DFT results

At the LAK on r2SCAN geometries level, a Ga atom (bonded to 4 O; 3.07 Å from the defect) at interstitial H (charge -1; as H on metal; nearest metals Zn at 1.7 Å, Zn at 1.8 Å, Zn at 2.9 Å, Zn at 3.0 Å and Ga at 3.1 Å) in gallium zinc oxide (amorphous, 1 Ga per 5 Zn) (remark: such values missed their lab check; a learned potential made the glass; usually not the lowest form at this charge) shows a nuclear quadrupole coupling constant C_Q of ⁷¹Ga of -12.4 MHz.